Calculated properties

- YTe2(100) surface in #129, YTe2 termination above YTe2: r2SCAN+rVV10 work function φ 5.4 eV
- orthorhombic lanthanum scandate in #62, vacancy on the O sublattice, site 4c at 0.47 0.25 0.6: r2SCAN with HSE06 band edges (remark: further charges may be stable) transition level ε(+2/+1) measured from the VBM 3.19 eV, transition level ε(+2/+1) measured down from the CBM 2.66 eV, transition level ε(+1/0) measured from the VBM 4.15 eV, transition level ε(+1/0) measured down from the CBM 1.70 eV
- SrZnO2 in Pnma, Dy on Sr's site, in the growth that favours it most: r2SCAN with HSE06 band edges energy of formation for net charge +1 with the electron chemical potential at the VBM -1.86 eV, energy of formation for net charge 0 with the electron chemical potential at the VBM 1.95 eV
- La6PtAg5(001) surface in #65, half a layer of Ag termination above 3 La: r²SCAN specific surface energy 0.9 J m-2
- C8H8DyNO9(100) surface in #2, H (out of HO) termination above H, H, O (out of HO) and CH: r2SCAN+rVV10 (remark: 4f levels left out) cleavage energy per unit area 25.6 meV/Å^2, mean tensile surface stress (τ11 + τ22)/2 0.2 N/m
- ordered Ge0.1875Si0.8125 in #1, substitutional P on the Ge site, site 1a at 0 0 0, in the growth that favours it most: r2SCAN with HSE06 band edges (remark: further charges may be stable) energy of formation for net charge +1 with the electron chemical potential at the VBM -0.25 eV, energy of formation for net charge 0 with the electron chemical potential at the VBM 0.83 eV
- titanium digermanide(10-10) surface in #180, half a layer of Ti termination above 2 Ge: r²SCAN outward displacement of the outermost Ti atoms relative to the slab centre -0.36 Å
- beta-silicon nitride, defect pair of a Si-on-N antisite defect and substitutional Hf on the Si site: HSE (remark: Hf_Si–Si_N(+4) may not be converged) net spin moment at charge +4 1 μ_B
- Ga3Al2P3S3 in #25, vacancy on the P sublattice, site 1c at 0.5 0 0.74: r2SCAN with HSE06 band edges (remark: further charges may be stable) transition level ε(+3/+1) measured from the VBM 0.16 eV, transition level ε(+3/+1) measured down from the CBM 2.51 eV, transition level ε(+1/0) measured from the VBM 1.12 eV, transition level ε(+1/0) measured down from the CBM 1.55 eV, transition level ε(0/-1) measured from the VBM 1.14 eV, transition level ε(0/-1) measured down from the CBM 1.53 eV
- 3C-SiC in F-43m, Si vacancy: r²SCAN (remark: v_Si(+1) can rearrange into a lower defect; v_Si can rearrange into a lower defect) transition level ε(+1/0) measured from the VBM -0.09 eV
- wurtzite gallium nitride, defect pair of Li at an interstitial site and substitutional Ca on the Ga site: r²SCAN transition level ε(+1/0) measured from the VBM -0.08 eV
- c-Zr3N4 in I-43d, Al on Zr's site: HSE transition level ε(+1/-1) measured from the VBM 0.27 eV, transition level ε(+1/-1) measured down from the CBM 1.30 eV
- β-SnSe in Cmcm, neutral Se vacancy, Se-rich: r2SCAN+rVV10 (remark: Another defect let the crystal relax to a form that is 6 meV per atom lower, so the crystal is unstable at 0 K, and these numbers are for the undistorted form) ΔEf without atomic relaxation 2.59 eV, variation of the total magnetic moment 0.0 μ_B
- RbReO2F4 in #113: r2SCAN+rVV10 vertical distance between the top and bottom atoms of a layer 7.96 Å, lattice strain on going from bulk to free-standing monolayer 1.1 %, repeat distance per layer in the bulk 9.45 Å, shortest interlayer contact distance d_min 2.91 Å
- Hf0.63Zr0.37Se2 in P-3m1, random alloy: HSE computed band gap 1.1 eV
- ordered Ga0.5Al1.5O3 in #2, substitutional Mg on the Ga site: r2SCAN with HSE06 band edges (remark: further charges may be stable) number of unpaired electrons per defect of charge 0 1, number of unpaired electrons per defect of charge -1 0.00